DFT results

With HSE06, we obtain for rhombohedral Zn6CdSe7 (R3m) ((0001) in-plane biaxial strain of +1.5%) a strain component in the direction normal to (0001) of -0.944 %.
With r²SCAN, we obtain for rhombohedral Ga5N2PAs2 (R3m) ((0001) in-plane biaxial strain of -1.6%) a strain component in the direction normal to (0001) of 0.793 %.
Calculations on 2H-NbS2 (P63/mmc) (+0.75% biaxial strain in the (0001) plane) with r²SCAN+D3(BJ) yield a strain component in the direction normal to (0001) of -0.338 %.
With r²SCAN+rVV10, we obtain for trigonal CrW2Se4Te2 (P3m1) ((0001) in-plane biaxial strain of +0.75%) a strain component in the direction normal to (0001) of -0.265 %.
With HSE06, we obtain for rhombohedral SnIn2SrO6 (R-3) ((0001) in-plane biaxial strain of +1%) a strain component in the direction normal to (0001) of -0.641 %.
With r²SCAN+rVV10, we obtain for Mo4SeTe7 (P3m1) (-1.2% biaxial strain in the (0001) plane) a strain component in the direction normal to (0001) of 0.642 %.
Calculations on trigonal MoV2O6 (P-31m) ((0001) in-plane biaxial strain of +2.4%) with r²SCAN yield a strain component in the direction normal to (0001) of -2.624 %.
Calculations on 6R-TaS2 (R3m) ((0001) in-plane biaxial strain of -1.5%) with r²SCAN+D3(BJ) yield a strain component in the direction normal to (0001) of 0.507 %.
With r²SCAN, we obtain for trigonal Zn2Au2Ba3P4 (P-3m1) ((0001) in-plane biaxial strain of -1%) a strain component in the direction normal to (0001) of 0.796 %.
With HSE06, we obtain for Ga2B2P3Sb (R3m) (+1.5% biaxial strain in the (0001) plane) a strain component in the direction normal to (0001) of -0.512 %.
With r²SCAN, we obtain for Hf5Ge3 (P63/mcm) (-0.5% biaxial strain in the (0001) plane) a strain component in the direction normal to (0001) of 0.211 %.
With r²SCAN, we obtain for rhombohedral Ti3Si4C7 (R3m) ((0001) in-plane biaxial strain of +1.6%) a strain component in the direction normal to (0001) of -0.698 %.
Calculations on rhombohedral In2B2Al3As7 (R3m) ((0001) in-plane biaxial strain of -1%) with r²SCAN yield a strain component in the direction normal to (0001) of 0.478 %.
Calculations on Hf6PtSn (P-3) (+1.5% biaxial strain in the (0001) plane) with r²SCAN yield a strain component in the direction normal to (0001) of -1.242 %.
With HSE06, we obtain for rhombohedral TiMn2ZnO6 (R3) ((0001) in-plane biaxial strain of -1.5%) a strain component in the direction normal to (0001) of 1.286 %.
With r²SCAN, we obtain for Cd5S4Se (R3m) (-1% biaxial strain in the (0001) plane) a strain component in the direction normal to (0001) of 0.919 %.
With r²SCAN+rVV10, we obtain for ScSb3Se6 (R-3m) (+1% biaxial strain in the (0001) plane) a strain component in the direction normal to (0001) of -0.895 %.
With HSE06, we obtain for rhombohedral SrB2S4 (R-3) ((0001) in-plane biaxial strain of +2%) a strain component in the direction normal to (0001) of -1.446 %.
Calculations on CsInI3 (R-3) (+0.75% biaxial strain in the (0001) plane) with PBEsol yield a strain component in the direction normal to (0001) of -0.831 %.
Calculations on rhombohedral Zn5Hg2S5Se2 (R3m) ((0001) in-plane biaxial strain of +1.6%) with HSE06 yield a strain component in the direction normal to (0001) of -1.058 %.
Calculations on trigonal Cd3MgSSe3 (P3m1) ((0001) in-plane biaxial strain of -4.5%) with HSE06 yield a strain component in the direction normal to (0001) of 3.906 %.
With PBEsol, we obtain for trigonal Pt2Co3 (P-3m1) ((0001) in-plane biaxial strain of +0.75%) a strain component in the direction normal to (0001) of -0.540 %.
With r²SCAN, we obtain for Zr6IrSb2 (P-62m) (+2.4% biaxial strain in the (0001) plane) a strain component in the direction normal to (0001) of -1.853 %.
With r²SCAN+D3(BJ), we obtain for Hf4ZrS9Te (P3m1) (-0.5% biaxial strain in the (0001) plane) a strain component in the direction normal to (0001) of 0.216 %.